LaScAs2Te2 (Pmn21) was studied in r2SCAN meta-GGA, where its volume per atom equals 26 A^3/atom.

The (0 1 0) face of ZnSr2GeN (P21/m, No. 11) (9.4 Å thin film) was studied in PET-OMat-S (machine-learned potential), where its surface formation energy equals 0.8 J m⁻².

Within HSE06 hybrid DFT, Cr substituting for Ag in AgNCO (P21/m) (1 in 8) is found to have a theoretical largest spacing between adjacent energy levels near the Fermi level of 2.301 eV, a theoretical occupied-unoccupied gap of 2.301 eV, a net spin magnetisation per cell of 5 μB and a max. atomic spin moment ms of 4.192 μB.

Within r2SCAN meta-GGA, the (10-10) face of K2CsAt3 (P-3m1, No. 164) (4.5 Å thin film) is found to have a surface formation energy of 0.2 J m⁻².

Ba substituting for Sr (5-fold site) in Sr5O4 (I4/m) (1 in 20) was studied in GGA-PBEsol, where its substitution energy E_sub equals 0.5 eV.

Within BEEF-vdW, a neutral Ge antisite on the Ru site (Ge_Ru) in Ru2CeGe2 (I4/mmm, No. 139) (25-atom supercell) is found to have an electronic DOS in a window of about ±0.4 eV centered on the Fermi energy of 1.408 states/eV per atom, a spin polarisation near the Fermi level of 29.47 %, a net spin magnetisation per cell of 3.229 μB and a max. atomic spin moment ms of 0.719 μB.

An Al dopant on a vanadium site (Al_V) in V2Sr3O8 (R-3m, No. 166) (x_Al = 25%) was studied in PBEsol+U, where its net spin magnetisation per cell equals 2.002 μB.

A neutral Ag monovacancy (V_Ag) in AgIrSc2 (Fm-3m, No. 225) (32-atom supercell) was studied in MGGAC, where its electronic DOS in a window of about ±0.4 eV centered on the Fermi energy equals 0.575 states/eV per atom.

Within r²SCAN+SOC, the (1 0 0) face of CuPtZr4 (I422, No. 97) (13.3 Å thin film) is found to have a theoretical bandgap of 0.0 eV.

A S dopant on a Cl site (S_Cl) (site 2 of 2) in PbAgNa2Cl6 (R3, No. 146) (1 out of 24) was studied in DFT-LDA (remark: doubtful: it includes the strain energy of another functional's geometry), where its substitution energy E_sub equals 2.2 eV.

The (1 0 0) face of InAuPd3 (Cmcm, No. 63) (9.2 Å thin film) was studied in r2SCAN meta-GGA, where its theoretical bandgap equals 0.0 eV.

Within r²SCAN+SOC, a neutral Mg interstitial (Mg_i) in Au4MgBa2Ge3 (P-4m2, No. 115) (30-atom supercell) is found to have an electronic DOS in a window of about ±0.4 eV centered on the Fermi energy of 0.367 states/eV per atom.

Within optB88-vdW, a two-dimensional (2D) nanosheet of Bi3SbGa2Te9 (Cm, No. 8) (2L) (remark: doubtful) is found to have an E_vac − E_VBM of 5.1 eV.

FeCs2F6 (P-3m1, No. 164) was studied in r2SCAN meta-GGA, where its theoretical bandgap equals 0.0 eV.

A Li dopant on a Ta site (Li_Ta) in D022 Al3Ta (1 out of 9) was studied in r²SCAN+D3(BJ)-ATM, where its substitution energy E_sub equals 1.5 eV.

The (0 1 0) face of BiCuO2 (C2/m, No. 12) (9.0 Å thin film) was studied in AM05, where its E_vac − E_CBM equals 3.2 eV.

A two-dimensional (2D) nanosheet of Ni2NbTe2Se (P21/m, No. 11) (2L) was studied in HSE06+D3(BJ), where its theoretical bandgap equals 0.0 eV.

PuOBr (P4/nmm, No. 129) was studied in GGA-PBEsol, where its total magnetic moment per atom equals 1.7 μB/atom.

Within r2SCAN meta-GGA, SnAl2SrBa2O9 (P-3m1, No. 164) is found to have a formation energy of -2.7 eV atom⁻¹.

The (1 0 0) face of GaPd2Sc2 (Immm, No. 71) (6.4 Å thin film) was studied in GGA-PBEsol, where its theoretical bandgap equals 0.0 eV.

Within r2SCAN meta-GGA, the (100) surface of TiSiSb (P4/nmm) (10.8 Å film) is found to have an average nearest-neighbor distance of 2.640 angstrom, a film thickness measured between the outermost atomic centers of 9.360 angstrom and a shortest interatomic contact of 2.461 angstrom.

An Ir dopant on a Co site (Ir_Co) (8-fold site) in Al8Cu2Co3 (Cmmm, No. 65) (1 out of 6) was studied in PET-OMat-S (machine-learned potential), where its substitution energy E_sub equals -1.0 eV.

Within HSE06 hybrid DFT, the (1 1 0) face of BiSnIn3 (C2/m, No. 12) (8.3 Å thin film) is found to have a theoretical bandgap of 0.0 eV.

The (11-20) face of Sn4AuNi2 (R-3m, No. 166) (6.3 Å thin film) was studied in r²SCAN+rVV10, where its electronic DOS in a window of about ±0.2 eV centered on the Fermi energy equals 0.567 states/eV per atom.